DFT results

compound; space group; system; theory; remark; result
L10 NbIr(110) contact to tetragonal SmSF(001); -; -; r2SCAN+rVV10 with HSE06 band edges; "this method failed a lab check: a barrier's change between two metals on one substrate; 4f levels left out"; "electron barrier 0.0845 eV; hole barrier 1.95 eV"
BeTe(001) covered by K; -; -; r2SCAN with HSE06 band edges; "this method failed a lab check: a barrier's change between two contacts on one III–V crystal; this method failed a lab check: a barrier's change between two nitrides or other such compounds on Si or Ge"; "electron barrier 2.15 eV; hole barrier 0.255 eV"
Na4TeO5; No. 2; -; r2SCAN; -; formation energy -1.73 eV per atom
CdSb-type ZnAs(100) on top of tetragonal ZrO2(001); -; -; r2SCAN+rVV10; -; "work of separation 0.636 J/m²; shortest distance across 2.04 Å; interface dipole 0.460 eV"
I4/mmm NbGa3(001) on F-43m ZnS(100); -; -; r2SCAN+rVV10; -; "shortest distance across 2.62 Å; interface dipole 0.196 eV"
TiTaC; No. 62; partner: sapphire(0001), face: (2 1 0); r2SCAN; -; "work of adhesion to sapphire(0001) by r2SCAN 2.31 J/m²; wetting ratio with sapphire(0001) by r2SCAN 0.35; energy of the interface with sapphire(0001) by r2SCAN 2.86 J/m²"
orthorhombic SrHfO3(101) on top of tetragonal HfO2(001); -; -; r2SCAN+rVV10; -; "work of separation 1.81 J/m²; shortest distance across 2.00 Å; interface dipole -0.766 eV"
Fm-3m Ir(111) on Fm-3m LiF(100), fit 2; -; -; r2SCAN+rVV10; this method failed a lab check: work of separation; work of separation 0.431 J/m²